DFT results

When trigonal SrAs2O6 (P-31m) is calculated with HSE, the theoretical minimum vertical gap between the valence and conduction bands is 6.00 eV, the mass density is 4.96 g/cm^3 and the ΔE vs. competing phases is -81 meV/atom.